{"compound": "bare Cu(111)", "system": "reaction RuO4 → RuO3* + O* at a full inhibitor layer of ethanol (bound by EtOH → C2H5O* + ½ H2; 4.7 per nm²), less one molecule per cell,, 1.48 nm² cell, gas at 10 Pa", "method": "transition-state theory on optB88-vdW//r2SCAN+rVV10", "remark": "not checked against measurements; an unconfirmed saddle; its electronic state is in doubt; the inhibitors move aside, over an unknown barrier; the product can fall back, so it assumes a further step that takes 1 s; with estimated vibrations", "lg(r_net / s⁻¹) per site, competing pathways excluded, T = 150 °C": -2.7, "lg(r_net / s⁻¹) per site, competing pathways excluded, T = 250 °C": -2.0, "lg(r_net / s⁻¹) per site, competing pathways excluded, T = 350 °C": -1.6}
{"compound": "clean W(110)", "system": "reaction [C4H11OSi]* + Hf(NMe2)4 → NMe2* + [C4H11OSi]Hf(NMe2)3* (Hf(NMe2)4 = tetrakis(dimethylamido)hafnium) at a full inhibitor layer of methoxytrimethylsilane (bound by SiMe3(OMe) → SiC4H11O* + ½ H2; 2.7 per nm²), 1.48 nm² cell, gas at 10 Pa", "method": "transition-state theory on r2SCAN+rVV10", "remark": "not checked against measurements; an unconfirmed saddle; the product can fall back, so it assumes a further step that takes 1 s; with estimated vibrations", "lg(r_net / s⁻¹) per site, competing pathways excluded, T = 150 °C": -26.0, "lg(r_net / s⁻¹) per site, competing pathways excluded, T = 250 °C": -24.8, "lg(r_net / s⁻¹) per site, competing pathways excluded, T = 350 °C": -23.9}
{"compound": "amorphous SiO2 with 4.1 OH per nm²", "system": "reaction [C4H9O3P]H* + Ru(EtCp)(dmpd) → [C4H9O3P]Ru(EtCp)* + Hdmpd (Ru(EtCp)(dmpd) = (2,4-dimethylpentadienyl)(ethylcyclopentadienyl)ruthenium) at a full inhibitor layer of butylphosphonic acid (bound by BuPO3H2 + OH* → PC4H10O3* + H2O; 3.4 per nm²), less one molecule per cell,, 1.45 nm² cell, gas at 10 Pa", "method": "transition-state theory on optB88-vdW//r2SCAN+rVV10", "remark": "not checked against measurements; from a constrained structure, not a true saddle; one patch of a glass that a learned potential made; the slab has a lower form; with estimated vibrations", "lg(r_net / s⁻¹) per site, competing pathways excluded, T = 150 °C": 3.4, "lg(r_net / s⁻¹) per site, competing pathways excluded, T = 250 °C": 1.6, "lg(r_net / s⁻¹) per site, competing pathways excluded, T = 350 °C": 1.9}
{"compound": "amorphous Ta₂O₅ surface bearing 4.7 OH groups per nm²", "system": "reaction O-H* + MoO2Br2 → O-MoOBr2(OH)*, 1.27 nm² cell, gas at 10 Pa", "method": "transition-state theory on r2SCAN+rVV10", "remark": "this method missed its lab check on sticking probabilities; a higher saddle may lie on the way; includes a surface proton's move; one patch of a glass that a learned potential made; other bonds change too; the product can fall back, so it assumes a further step that takes 1 s; the slab has a lower form; with estimated vibrations", "lg(r_net / s⁻¹) per site, competing pathways excluded, T = 150 °C": 0.1, "lg(r_net / s⁻¹) per site, competing pathways excluded, T = 250 °C": -0.3, "lg(r_net / s⁻¹) per site, competing pathways excluded, T = 350 °C": -2.3, "lg(r_net / s⁻¹) per site, competing pathways excluded, T = 450 °C": -3.9}
{"compound": "clean Ru(0001)", "system": "reaction [C4H9S]* + Ta(NMe2)5 → NMe2* + [C4H9S]Ta(NMe2)4 (Ta(NMe2)5 = pentakis(dimethylamido)tantalum) at a full inhibitor layer of butanethiol (bound by BuSH → C4H9S* + ½ H2; 5.7 per nm²), 1.57 nm² cell, gas at 10 Pa", "method": "transition-state theory on optB88-vdW//r2SCAN+rVV10", "remark": "not checked against measurements; a surface atom is drawn up, over an unknown barrier; an inhibitor lifts off the surface, over an unknown barrier; from a constrained structure, not a true saddle; the final products' energy is unknown; with estimated vibrations", "lg(r_net / s⁻¹) per site, competing pathways excluded, T = 150 °C": -90.9, "lg(r_net / s⁻¹) per site, competing pathways excluded, T = 250 °C": -74.8, "lg(r_net / s⁻¹) per site, competing pathways excluded, T = 350 °C": -63.7}
{"compound": "a-Si₃N₄ with 4.3 NH₂/nm² and 4.3 NH/nm²", "system": "reaction [C4H10O3Si]H* + RuO4 → [C4H10O3Si]ORuO2(OH)* at a full inhibitor layer of butyltrihydroxysilane (bound by Si(nBu)(OH)3 + NH2* → SiC4H11O3* + NH3; 3.4 per nm²), less one molecule per cell,, 1.16 nm² cell, gas at 10 Pa", "method": "transition-state theory on rev-vdW-DF2//r2SCAN+rVV10", "remark": "not checked against measurements; its edge-sharing tetrahedra may be unusually reactive; one patch of a glass that a learned potential made; the reference layer relaxed to a lower form; the slab has a lower form; with estimated vibrations", "lg(r_net / s⁻¹) per site, competing pathways excluded, T = 150 °C": -4.4, "lg(r_net / s⁻¹) per site, competing pathways excluded, T = 250 °C": -4.0, "lg(r_net / s⁻¹) per site, competing pathways excluded, T = 350 °C": -5.1}
{"compound": "pristine TiN(100)", "system": "reaction [C6H6N]* + Zr(NMe2)4 → NMe2* + [C6H6N]Zr(NMe2)3 (Zr(NMe2)4 = tetrakis(dimethylamido)zirconium) at a full inhibitor layer of aniline (bound by aniline → C6H6N* + ½ H2; 4.5 per nm²), 1.78 nm² cell, gas at 10 Pa", "method": "transition-state theory on optB88-vdW//r2SCAN+rVV10", "remark": "not checked against measurements; from a constrained structure, not a true saddle; its electronic state is in doubt; the final products' energy is unknown; with estimated vibrations", "lg(r_net / s⁻¹) per site, competing pathways excluded, T = 150 °C": -48.2, "lg(r_net / s⁻¹) per site, competing pathways excluded, T = 250 °C": -40.4, "lg(r_net / s⁻¹) per site, competing pathways excluded, T = 350 °C": -35.2}
{"compound": "amorphous Al₂O₃ surface bearing 7.2 OH groups per nm²", "system": "reaction AlMe3 → AlMe2* + Me* (AlMe3 = trimethylaluminium) at a full inhibitor layer of aniline (bound by aniline + OH* → C6H6N* + H2O; 4.5 per nm²), 1.11 nm² cell, gas at 10 Pa", "method": "transition-state theory on r2SCAN+rVV10", "remark": "not checked against measurements; from a constrained structure, not a true saddle; in the adsorbed product the ligand only bridges to the surface; one patch of a glass that a learned potential made; the product can fall back, so it assumes a further step that takes 1 s; the slab has a lower form; with estimated vibrations", "lg(r_net / s⁻¹) per site, competing pathways excluded, T = 150 °C": -32.8, "lg(r_net / s⁻¹) per site, competing pathways excluded, T = 250 °C": -29.6, "lg(r_net / s⁻¹) per site, competing pathways excluded, T = 350 °C": -27.3}
{"compound": "clean Mo(110)", "system": "reaction [C5H7O2]* + Mo(CO)6 → [C5H7O2]Mo(CO)5* + CO at a full inhibitor layer of acetylacetone (enol) (bound by Hacac → C5H7O2* + ½ H2; 3.3 per nm²), 1.54 nm² cell, gas at 10 Pa", "method": "transition-state theory on r2SCAN+rVV10", "remark": "not checked against measurements; an unconfirmed saddle; with estimated vibrations", "lg(r_net / s⁻¹) per site, competing pathways excluded, T = 150 °C": -24.6, "lg(r_net / s⁻¹) per site, competing pathways excluded, T = 250 °C": -20.6, "lg(r_net / s⁻¹) per site, competing pathways excluded, T = 350 °C": -17.8}
{"compound": "amorphous TiO₂ surface bearing 4.1 OH groups per nm²", "system": "reaction [C4H10O3P]H* + Hf(NMe2)4 → [C4H10O3P]Hf(NMe2)3* + HNMe2 (Hf(NMe2)4 = tetrakis(dimethylamido)hafnium) at a full inhibitor layer of butylphosphonic acid (bound by BuPO3H2 + OH* → PC4H10O3* + H2O; 3.4 per nm²), 1.46 nm² cell, gas at 10 Pa", "method": "transition-state theory on r2SCAN+rVV10", "remark": "not checked against measurements; from a constrained structure, not a true saddle; one patch of a glass that a learned potential made; the separated products may be too high; with estimated vibrations", "lg(r_net / s⁻¹) per site, competing pathways excluded, T = 150 °C": 4.1, "lg(r_net / s⁻¹) per site, competing pathways excluded, T = 250 °C": 3.7, "lg(r_net / s⁻¹) per site, competing pathways excluded, T = 350 °C": 2.4}
{"compound": "amorphous HfO₂ surface bearing 6.7 OH groups per nm²", "system": "reaction Ru(dmpd)2 → Ru(dmpd)* + dmpd* (Ru(dmpd)2 = bis(2,4-dimethylpentadienyl)ruthenium), 1.19 nm² cell, gas at 10 Pa", "method": "transition-state theory on HSE06-D3(BJ)//r2SCAN+rVV10", "remark": "r2SCAN+rVV10 missed its lab check on sticking probabilities; a lower path may exist; crowded by its periodic images; one patch of a glass that a learned potential made; other bonds change too; the product can fall back, so it assumes a further step that takes 1 s; the saddle may be that of another motion; with estimated vibrations", "lg(r_net / s⁻¹) per site, competing pathways excluded, T = 150 °C": -30.3, "lg(r_net / s⁻¹) per site, competing pathways excluded, T = 250 °C": -24.6, "lg(r_net / s⁻¹) per site, competing pathways excluded, T = 350 °C": -21.6, "lg(r_net / s⁻¹) per site, competing pathways excluded, T = 450 °C": -20.6}
{"compound": "amorphous MoO₃ surface bearing 4.1 OH groups per square nanometer, a model of the native oxide on Mo metal", "system": "reaction O-[C3H9Si]* + Hf(NMe2)4 → O-Hf(NMe2)3* + [C3H9Si]NMe2 (Hf(NMe2)4 = tetrakis(dimethylamido)hafnium) at a full inhibitor layer of (dimethylamino)trimethylsilane (bound by SiMe3(NMe2) + H* → SiC3H9* + C2H7N; 2.7 per nm²), less one molecule per cell,, 1.46 nm² cell, gas at 10 Pa", "method": "transition-state theory on optB88-vdW//r2SCAN+rVV10", "remark": "not checked against measurements; a structure isn't fully relaxed; from a constrained structure, not a true saddle; its electronic state is in doubt; may be too low, as electrons probably enter the slab's coarsely sampled conduction band; one patch of a glass that a learned potential made; with estimated vibrations", "lg(r_net / s⁻¹) per site, competing pathways excluded, T = 150 °C": -23.1, "lg(r_net / s⁻¹) per site, competing pathways excluded, T = 250 °C": -16.9, "lg(r_net / s⁻¹) per site, competing pathways excluded, T = 350 °C": -14.6}